Relaxed structures from a DFT study of CCO adsorbed on Rh(111) precovered with 3.0 CHC per nm²

They can include metastable forms and reference structures, such as a clean host or a free molecule. Learned potentials proposed many of the starting structures, and made any amorphous part.

A slab (C8H3ORh64), relaxed in rev-vdW-DF2 with the first 32 atoms held:
76
Lattice="10.7803 0 0 -5.3901 9.336 0 0 0 22.5" pbc="T T F"
Rh 0 1.556 6
Rh 2.695 1.556 6
Rh 5.39 1.556 6
Rh 8.085 1.556 6
Rh -1.347 3.89 6
Rh 1.347 3.89 6
Rh 4.043 3.89 6
Rh 6.738 3.89 6
Rh -2.695 6.224 6
Rh 0 6.224 6
Rh 2.695 6.224 6
Rh 5.39 6.224 6
Rh -4.043 8.558 6
Rh -1.348 8.558 6
Rh 1.348 8.558 6
Rh 4.043 8.558 6
Rh 1.347 0.778 8.2
Rh 4.043 0.778 8.2
Rh 6.738 0.778 8.2
Rh 9.433 0.778 8.2
Rh 0 3.112 8.2
Rh 2.695 3.112 8.2
Rh 5.39 3.112 8.2
Rh 8.085 3.112 8.2
Rh -1.347 5.446 8.2
Rh 1.347 5.446 8.2
Rh 4.043 5.446 8.2
Rh 6.738 5.446 8.2
Rh -2.695 7.78 8.2
Rh 0 7.78 8.2
Rh 2.695 7.78 8.2
Rh 5.39 7.78 8.2
Rh -1.349 2.335 10.331
Rh 5.39 4.676 10.334
Rh 1.347 6.997 10.342
Rh -2.695 9.335 10.331
Rh 5.388 0.001 10.367
Rh 1.35 2.341 10.374
Rh 4.058 2.347 10.388
Rh 6.734 2.329 10.386
Rh -2.692 4.671 10.378
Rh -0.001 4.659 10.397
Rh 2.699 4.68 10.38
Rh -4.027 7.005 10.395
Rh -1.35 6.992 10.395
Rh 4.042 7.015 10.386
Rh 2.703 9.323 10.375
Rh 5.391 9.325 10.377
Rh 1.38 3.892 12.533
Rh 0.068 1.547 12.554
Rh 5.359 1.504 12.64
Rh 7.983 1.498 12.578
Rh 2.705 1.665 12.568
Rh 6.767 3.83 12.557
Rh -2.723 6.158 12.638
Rh 2.704 6.236 12.604
Rh 5.375 6.351 12.582
Rh -1.311 8.488 12.552
Rh 1.335 8.555 12.61
Rh 4.072 8.61 12.631
Rh -1.338 3.879 12.652
Rh 4.031 3.936 12.651
Rh -0.049 6.168 12.657
Rh -4.022 8.576 12.659
C 2.747 0.008 13.786
C 9.43 2.312 13.784
C 5.408 4.695 13.784
C 1.415 7.03 13.854
C 3.873 0.751 14.119
C 9.414 0.964 14.116
C 6.571 5.375 14.115
C 0.447 6.51 14.709
H 9.42 0.495 15.105
H 4.251 1.018 15.112
H 6.983 5.607 15.103
O -0.044 6.285 15.764

A slab (C8H3ORh64), relaxed in rev-vdW-DF2 with the first 32 atoms held:
76
Lattice="10.7803 0 0 -5.3901 9.336 0 0 0 22.5" pbc="T T F"
Rh 0 1.556 6
Rh 2.695 1.556 6
Rh 5.39 1.556 6
Rh 8.085 1.556 6
Rh -1.347 3.89 6
Rh 1.347 3.89 6
Rh 4.043 3.89 6
Rh 6.738 3.89 6
Rh -2.695 6.224 6
Rh 0 6.224 6
Rh 2.695 6.224 6
Rh 5.39 6.224 6
Rh -4.043 8.558 6
Rh -1.348 8.558 6
Rh 1.348 8.558 6
Rh 4.043 8.558 6
Rh 1.347 0.778 8.2
Rh 4.043 0.778 8.2
Rh 6.738 0.778 8.2
Rh 9.433 0.778 8.2
Rh 0 3.112 8.2
Rh 2.695 3.112 8.2
Rh 5.39 3.112 8.2
Rh 8.085 3.112 8.2
Rh -1.347 5.446 8.2
Rh 1.347 5.446 8.2
Rh 4.043 5.446 8.2
Rh 6.738 5.446 8.2
Rh -2.695 7.78 8.2
Rh 0 7.78 8.2
Rh 2.695 7.78 8.2
Rh 5.39 7.78 8.2
Rh 2.684 0.006 10.346
Rh 8.08 0.004 10.343
Rh -0.006 4.67 10.343
Rh 5.378 4.675 10.345
Rh 5.383 0.01 10.37
Rh 10.77 0.007 10.379
Rh 1.338 2.338 10.378
Rh 4.04 2.331 10.389
Rh 6.721 2.345 10.376
Rh 9.427 2.338 10.374
Rh 2.685 4.676 10.379
Rh 8.067 4.677 10.376
Rh -4.042 7.006 10.388
Rh -1.36 7.003 10.37
Rh 1.349 7.001 10.393
Rh 4.03 7.008 10.38
Rh -0.025 1.572 12.502
Rh 5.397 1.544 12.573
Rh 2.675 1.581 12.604
Rh 8.062 1.647 12.59
Rh 3.952 3.833 12.594
Rh -1.431 3.875 12.596
Rh 1.33 3.862 12.65
Rh 6.695 3.918 12.639
Rh -2.69 6.229 12.562
Rh 2.719 6.209 12.591
Rh -0.011 6.294 12.596
Rh 5.39 6.334 12.595
Rh 1.274 8.522 12.59
Rh -4.078 8.565 12.605
Rh -1.381 8.574 12.598
Rh 4.05 8.592 12.654
C 0.051 4.645 13.844
C 5.373 4.679 13.815
C 2.714 9.318 13.827
C 2.658 0.021 13.89
C 6.948 0.668 14.137
C 4.205 5.356 14.12
C -1.115 5.301 14.156
H 6.503 0.943 15.095
H -1.591 5.559 15.104
H 3.767 5.609 15.089
C -2.682 9.323 15.219
O -2.633 9.292 16.386

A slab (C8H3ORh64), relaxed in rev-vdW-DF2 with the first 32 atoms held:
76
Lattice="10.7803 0 0 -5.3901 9.336 0 0 0 22.5" pbc="T T F"
Rh 0 1.556 6
Rh 2.695 1.556 6
Rh 5.39 1.556 6
Rh 8.085 1.556 6
Rh -1.347 3.89 6
Rh 1.347 3.89 6
Rh 4.043 3.89 6
Rh 6.738 3.89 6
Rh -2.695 6.224 6
Rh 0 6.224 6
Rh 2.695 6.224 6
Rh 5.39 6.224 6
Rh -4.043 8.558 6
Rh -1.348 8.558 6
Rh 1.348 8.558 6
Rh 4.043 8.558 6
Rh 1.347 0.778 8.2
Rh 4.043 0.778 8.2
Rh 6.738 0.778 8.2
Rh 9.433 0.778 8.2
Rh 0 3.112 8.2
Rh 2.695 3.112 8.2
Rh 5.39 3.112 8.2
Rh 8.085 3.112 8.2
Rh -1.347 5.446 8.2
Rh 1.347 5.446 8.2
Rh 4.043 5.446 8.2
Rh 6.738 5.446 8.2
Rh -2.695 7.78 8.2
Rh 0 7.78 8.2
Rh 2.695 7.78 8.2
Rh 5.39 7.78 8.2
Rh -1.343 2.338 10.328
Rh 5.383 4.675 10.332
Rh 1.341 6.992 10.335
Rh 2.7 0.001 10.352
Rh 1.356 2.336 10.377
Rh 4.048 2.346 10.39
Rh 6.735 2.335 10.369
Rh -2.69 4.675 10.376
Rh 0 4.662 10.401
Rh 2.697 4.679 10.388
Rh -4.036 7 10.386
Rh -1.358 7.008 10.392
Rh 4.032 7.007 10.396
Rh -0.019 9.334 10.363
Rh 2.693 9.325 10.382
Rh 5.387 9.325 10.368
Rh 5.391 1.571 12.519
Rh 1.381 3.878 12.535
Rh 0.072 1.542 12.559
Rh 8.009 1.525 12.569
Rh 2.719 1.584 12.605
Rh 6.764 3.849 12.558
Rh -2.746 6.165 12.626
Rh -0.097 6.158 12.592
Rh 2.679 6.243 12.637
Rh 5.358 6.342 12.58
Rh -4.022 8.563 12.597
Rh 1.314 8.62 12.566
Rh 4.059 8.606 12.619
Rh -1.333 3.882 12.66
Rh 4.006 3.898 12.656
Rh -1.334 8.53 12.727
C -1.333 2.321 13.801
C 5.364 4.692 13.782
C 1.335 6.987 13.797
C 2.663 0.053 13.918
C 9.417 0.97 14.115
C 6.546 5.34 14.116
C 0.182 7.651 14.175
H 9.41 0.487 15.098
H 6.967 5.543 15.105
C 2.444 0.096 15.229
H -0.179 7.867 15.183
O 2.257 0.124 16.383

A slab (C8H3ORh64), relaxed in rev-vdW-DF2 with the first 32 atoms held:
76
Lattice="10.7803 0 0 -5.3901 9.336 0 0 0 22.5" pbc="T T F"
Rh 0 1.556 6
Rh 2.695 1.556 6
Rh 5.39 1.556 6
Rh 8.085 1.556 6
Rh -1.347 3.89 6
Rh 1.347 3.89 6
Rh 4.043 3.89 6
Rh 6.738 3.89 6
Rh -2.695 6.224 6
Rh 0 6.224 6
Rh 2.695 6.224 6
Rh 5.39 6.224 6
Rh -4.043 8.558 6
Rh -1.348 8.558 6
Rh 1.348 8.558 6
Rh 4.043 8.558 6
Rh 1.347 0.778 8.2
Rh 4.043 0.778 8.2
Rh 6.738 0.778 8.2
Rh 9.433 0.778 8.2
Rh 0 3.112 8.2
Rh 2.695 3.112 8.2
Rh 5.39 3.112 8.2
Rh 8.085 3.112 8.2
Rh -1.347 5.446 8.2
Rh 1.347 5.446 8.2
Rh 4.043 5.446 8.2
Rh 6.738 5.446 8.2
Rh -2.695 7.78 8.2
Rh 0 7.78 8.2
Rh 2.695 7.78 8.2
Rh 5.39 7.78 8.2
Rh 9.429 2.337 10.331
Rh 2.69 4.674 10.337
Rh 1.355 2.34 10.379
Rh 4.039 2.338 10.372
Rh 6.732 2.325 10.367
Rh -2.687 4.665 10.391
Rh 0.002 4.66 10.386
Rh 5.404 4.683 10.374
Rh -1.337 7.006 10.372
Rh 1.351 7.003 10.387
Rh 4.058 7.003 10.392
Rh 6.73 6.992 10.353
Rh -2.69 9.335 10.361
Rh -0.016 9.332 10.362
Rh 2.698 9.322 10.372
Rh 5.388 9.328 10.378
Rh 2.689 1.572 12.518
Rh 6.742 3.859 12.524
Rh 0.001 6.193 12.528
Rh 0.088 1.545 12.574
Rh 5.371 1.571 12.613
Rh 8.021 1.55 12.562
Rh 4.127 3.841 12.572
Rh -2.635 6.154 12.584
Rh 2.701 6.332 12.573
Rh -4.041 8.614 12.562
Rh 4.019 8.627 12.614
Rh -1.321 3.907 12.656
Rh 1.366 3.907 12.65
Rh 1.343 8.534 12.664
Rh 5.351 6.208 12.825
Rh -1.398 8.521 12.76
C -1.335 2.348 13.8
C 2.723 4.687 13.77
C -3.981 7.025 13.809
C 5.334 0.087 13.898
C 9.417 0.999 14.115
C 3.864 5.356 14.191
C -2.831 7.691 14.196
C 0.938 8.882 14.712
H 9.37 0.506 15.092
H 4.177 5.545 15.222
H -2.489 7.898 15.214
O 1.46 8.644 15.752

A slab (C8H3ORh64), relaxed in rev-vdW-DF2 with the first 32 atoms held:
76
Lattice="10.7803 0 0 -5.3901 9.336 0 0 0 22.5" pbc="T T F"
Rh 0 1.556 6
Rh 2.695 1.556 6
Rh 5.39 1.556 6
Rh 8.085 1.556 6
Rh -1.347 3.89 6
Rh 1.347 3.89 6
Rh 4.043 3.89 6
Rh 6.738 3.89 6
Rh -2.695 6.224 6
Rh 0 6.224 6
Rh 2.695 6.224 6
Rh 5.39 6.224 6
Rh -4.043 8.558 6
Rh -1.348 8.558 6
Rh 1.348 8.558 6
Rh 4.043 8.558 6
Rh 1.347 0.778 8.2
Rh 4.043 0.778 8.2
Rh 6.738 0.778 8.2
Rh 9.433 0.778 8.2
Rh 0 3.112 8.2
Rh 2.695 3.112 8.2
Rh 5.39 3.112 8.2
Rh 8.085 3.112 8.2
Rh -1.347 5.446 8.2
Rh 1.347 5.446 8.2
Rh 4.043 5.446 8.2
Rh 6.738 5.446 8.2
Rh -2.695 7.78 8.2
Rh 0 7.78 8.2
Rh 2.695 7.78 8.2
Rh 5.39 7.78 8.2
Rh 0.004 0.002 10.339
Rh -0.001 4.67 10.331
Rh 2.69 0.007 10.378
Rh 5.382 0.016 10.361
Rh 1.34 2.332 10.385
Rh 4.038 2.333 10.366
Rh 6.731 2.322 10.365
Rh 9.434 2.329 10.376
Rh 2.688 4.667 10.388
Rh 5.383 4.68 10.352
Rh 8.077 4.67 10.382
Rh -1.357 7.01 10.368
Rh 1.353 7.007 10.373
Rh 4.051 6.99 10.371
Rh 6.733 6.982 10.396
Rh 2.699 9.33 10.381
Rh 2.661 1.574 12.528
Rh 8.097 1.552 12.518
Rh 2.671 6.232 12.527
Rh 0 1.534 12.645
Rh -1.412 3.817 12.58
Rh 1.338 3.863 12.65
Rh 3.94 3.87 12.582
Rh 6.772 3.862 12.561
Rh -2.615 6.212 12.618
Rh 0.023 6.291 12.555
Rh -3.937 8.501 12.581
Rh 3.97 8.509 12.568
Rh -1.358 8.586 12.617
Rh 1.379 8.564 12.659
Rh 5.378 1.619 12.764
Rh 5.405 6.266 12.822
C 5.349 4.604 13.808
C 0.004 4.668 13.791
C 5.399 9.306 13.77
C 5.308 0.003 13.902
C -1.169 5.335 14.116
C 5.413 3.278 14.197
C 5.393 7.983 14.189
C 0.891 8.769 14.72
H -1.576 5.578 15.102
H 5.443 2.876 15.214
H 5.372 7.615 15.219
O 1.373 8.464 15.76

A slab (C6H3Rh64), relaxed in rev-vdW-DF2 with the first 32 atoms held:
73
Lattice="10.7803 0 0 -5.3901 9.336 0 0 0 22.5" pbc="T T F"
Rh 0 1.556 6
Rh 2.695 1.556 6
Rh 5.39 1.556 6
Rh 8.085 1.556 6
Rh -1.347 3.89 6
Rh 1.347 3.89 6
Rh 4.043 3.89 6
Rh 6.738 3.89 6
Rh -2.695 6.224 6
Rh 0 6.224 6
Rh 2.695 6.224 6
Rh 5.39 6.224 6
Rh -4.043 8.558 6
Rh -1.348 8.558 6
Rh 1.348 8.558 6
Rh 4.043 8.558 6
Rh 1.347 0.778 8.2
Rh 4.043 0.778 8.2
Rh 6.738 0.778 8.2
Rh 9.433 0.778 8.2
Rh 0 3.112 8.2
Rh 2.695 3.112 8.2
Rh 5.39 3.112 8.2
Rh 8.085 3.112 8.2
Rh -1.347 5.446 8.2
Rh 1.347 5.446 8.2
Rh 4.043 5.446 8.2
Rh 6.738 5.446 8.2
Rh -2.695 7.78 8.2
Rh 0 7.78 8.2
Rh 2.695 7.78 8.2
Rh 5.39 7.78 8.2
Rh -1.347 2.338 10.339
Rh 2.689 4.676 10.339
Rh 1.35 2.345 10.386
Rh 4.036 2.349 10.366
Rh 6.735 2.338 10.359
Rh -2.688 4.663 10.39
Rh -0.001 4.655 10.397
Rh 5.401 4.688 10.376
Rh -1.345 6.996 10.356
Rh 1.351 6.996 10.376
Rh 4.061 7.002 10.398
Rh 6.726 6.991 10.353
Rh -2.695 9.333 10.355
Rh -0.013 9.328 10.365
Rh 2.704 9.331 10.363
Rh 5.387 9.332 10.375
Rh 5.356 1.528 12.531
Rh 2.724 1.554 12.527
Rh 6.741 3.861 12.521
Rh -0.003 6.222 12.537
Rh 1.277 8.559 12.548
Rh 0.095 1.548 12.568
Rh 7.958 1.532 12.569
Rh 4.13 3.833 12.563
Rh -2.625 6.151 12.579
Rh 2.679 6.37 12.575
Rh -1.362 8.536 12.627
Rh -4.037 8.618 12.553
Rh 4.002 8.649 12.625
Rh -1.326 3.888 12.658
Rh 1.373 3.909 12.652
Rh 5.351 6.221 12.842
C 2.742 4.722 13.742
C 9.411 2.299 13.77
C -3.951 7.037 13.805
C 9.408 0.946 14.098
C -2.784 7.733 14.112
C 3.899 5.357 14.18
H 9.409 0.494 15.097
H -2.384 7.981 15.1
H 4.207 5.506 15.22
